Calculated properties

Within HISS, ScMgGe2 in P4/mmm, No. 123 (remark: without LO-TO splitting) is found to have a highest zone-center phonon of 279 cm-1. Within PBEsol+DMFT, LaRu2Al2 in I4/mmm is found to have a largest lasting moment of a d shell in the paramagnet of 0.064 μB, a largest instantaneous moment of a d shell of 1.414 μB and a mass enhancement of the quasiparticles of 1.101. aluminium phosphide in P42/mnm, No. 136 was studied in HSE06 (remark: doubtful: it includes the strain energy of another functional's geometry), where its energy relative to the zinc blende structure equals 70.56 meV/atom. LaYCuGe in Amm2 was studied in r2SCAN, where its electron-phonon coupling constant λ equals 0.880 and its electrons' mean free path at 300 K equals 1.934 nm.